Calculated properties

Crystal, Space group, System, Method, Specific surface energy [J/m2]
Mo3CrN4, P-3m1, "(10-10) slab, film thickness 7.3 Å", SevenNet-l3i5 (machine-learned potential), 1.9